Calculated properties

Ta2Ni3Ru3 (Pmmm), (001) surface
functional: RPA, on RPBE's structures
RPA adsorption energy of CO: -1.90 eV

Sr₄Sn₃O₁₀ (I4/mmm)
functional: r2SCAN
magnetic moment per atom: 0.00 Bohr magnetons per atom

(0001)-oriented Ba₈Nb₇O₂₄ surface (P3m1)
functional: RPBE
E_ads(H) from RPBE: 0.577 eV

orthorhombic SnSe (Pnma)
functional: DD-r2SCANH with spin-orbit coupling
calculated electronic band gap: 1.10 eV
experiment: band gap 0.9 eV (approximate)

Cs₂PdAg₂ (R3̄m)
functional: r2SCAN+rVV10
volume: 41.2 Å3/atom

Ba₂PtCu (R3m)
functional: rev-vdW-DF2
interlayer sliding barrier: 0.56 meV/Å²
sliding energy barrier (higher value if there are two interlayer gaps): 0.56 meV/Å²

ZnSnNb₂O₈ (P2)
functional: r2SCAN
theoretical density: 6.01 g/cm³
cohesive energy: 5.80 eV atom⁻¹

Sr₇CaNb₁₆O₃₂ (Cm)
functional: r2SCANh
calculated electronic band gap: 1.89 eV

Ba₂Sr(AsO₄)₂ (R3̄m)
functional: DD-RSH-CAM with spin-orbit coupling
calculated electronic band gap: 8.28 eV

scheelite-type HfSiO₄
functional: r2SCAN
theoretical density: 7.74 g/cm³
formation energy ΔE_cp relative to the most competing phases: 71 meV/atom
cohesive energy: 7.12 eV atom⁻¹
experiment: density 7.76 g/cm³ (scheelite type)

zircon-type ScAsO4 (I41/amd)
functional: r2SCAN+rVV10
theoretical density: 4.45 g/cm³
formation energy ΔE_cp relative to the most competing phases: -113 meV/atom
cohesive energy: 5.64 eV atom⁻¹

(110)-oriented Zr₆RuO surface (P1̄)
functional: r2SCAN
specific surface energy: 1.80 J m⁻²

SrCu₂O₂ (I4₁/amd)
functional: r2SCAN
B_0: 83 GPa

LiVP₄O₁₂·6H₂O (C2/c)
functional: r2SCAN+rVV10
interlayer sliding barrier: 66.61 meV/Å²
sliding energy barrier (higher value if there are two interlayer gaps): 66.61 meV/Å²

Y₄As₃ (R3̄m)
functional: r2SCAN+rVV10
interlayer sliding barrier: 10.98 meV/Å²
sliding energy barrier (higher value if there are two interlayer gaps): 10.98 meV/Å²

NaInS₂ (I4̄2d)
functional: DD-r2SCANH with spin-orbit coupling
energy by which the lowest direct gap exceeds the band gap with the DD-r2SCANH functional: 0.00 eV

Zr3PbC (Cmcm)
functional: r2SCAN+rVV10
E_f: -0.70 eV atom⁻¹

(116)-oriented Zr₂ZnIn₃ surface (I4₁md)
functional: r2SCAN
remark: on the first side of (116), with the saddle 0.18 eV below the gas
dissociative adsorption barrier of gas-phase NH₃ (r2SCAN): 0.00 eV

(310)-oriented Mg₃GaN surface (Pm3̄m)
functional: r2SCAN
specific surface energy: 1.12 J m⁻²

CoZr₆Cl₁₅ (Im3̄m)
functional: r2SCAN+rVV10
modulus of rigidity (G): 24 GPa
E: 59 GPa

(411)-oriented LaAl₁₂ surface (I4/mmm)
functional: r2SCAN
specific surface energy: 0.99 J m⁻²

SrMgAg2 (Pmma)
functional: r2SCAN
volume: 25.5 Å3/atom

Dy3Sb2Se (Immm), (103) surface
functional: r2SCAN+rVV10
electron work function: 3.37 eV

elpasolite Cs₂NaScF₆
functional: HSE06
calculated electronic band gap: 9.43 eV

AgNbO3 (R3c)
functional: r2SCAN
hole self-trapping energy: 0.57 eV
single-particle level of the hole polaron measured from the VBM: 1.54 eV

ScZr₃N₄ (Pm3̄m), nitrogen interstitial
functional: r2SCAN
relaxation volume of one N interstitial: 12.7 Å3
change in total magnetic moment of the cell on adding one N atom: 0.00 Bohr magnetons

(010)-oriented Hf₂Pd₂Au surface (Cmcm)
functional: LDA
specific surface energy: 1.81 J m⁻²

NbV₃O₈ (Cm)
functional: r2SCAN+U
theoretical density: 4.25 g/cm³
formation energy ΔE_cp relative to the most competing phases: 30 meV/atom

CaRu₂Ge₂ (I4/mmm)
functional: r2SCAN
B_0: 113 GPa

NiCu₁₅ (P6̄m2), copper interstitial
functional: r2SCAN
binding energy for single-Cu insertion: -3.41 eV
relaxation volume of one Cu interstitial: 22.0 Å3
change in total magnetic moment of the cell on adding one Cu atom: 0.00 Bohr magnetons

NdCo₉Si₄ (I4/mcm)
functional: r2SCAN
average vacancy-set energy: 1.45 eV

TaNiSi (Pnma)
functional: r2SCAN
modulus of rigidity (G): 108 GPa
E: 281 GPa